Within DFT-r2SCAN, FeCo2F9 (space group P1) is found to have a magnetic moment per atom of 0.00 Bohr magnetons per atom.

Within DFT-PBEsol, bcc Fe (space group Im-3m) (+3% biaxial strain in the (001) plane, other dimensions held) is found to have a DOS within ~0.2 eV of EF of 1.033 states/eV per atom, a Fermi-surface average of vF of 3.651 10⁵ m/s, a degree of spin polarisation around EF of 37.12 % and a largest local magnetic moment (spin contribution) of 2.306 Bohr magnetons. Measurements on unstrained Fe (α, Im-3m) find an ordered moment of 2.175 μB (for Fe, 300 K, spin moment).

B2CSiZn (space group Pmn2_1) (pressure: 6 GPa) was studied in DFT-PBEsol, where its distance from boron to the furthest atom in its first coordination sphere equals 2.055 Å and its relative volume change equals -10.16 %.

Within PBE+D3, C2TeZn5 (space group P-62m) (-2% equibiaxial strain in (0001)) is found to have a strain energy of 7.327 meV atom⁻¹ and an avg. in-plane stress (+ = tension) of -3.647 GPa.